Computed values

Calculations on wz-AlN:Mg,Hf with 8.33% Mg and 8.33% Hf as percentages of all cation sites ((0001)-oriented film at +3% epitaxial strain, biaxial, one Al40Mg4Hf4N48 special quasirandom structure, uniform switching through the hexagonal layered (h-BN-type) phase) with r²SCAN (remark: not checked against measurements) yield a ferroelectric switching barrier of 141.6 meV per formula unit, a total energy change on polarization reversal with the dopant configuration frozen of 0.5 meV per formula unit and a P_s along c (ΔP/2) of 107.7 μC/cm².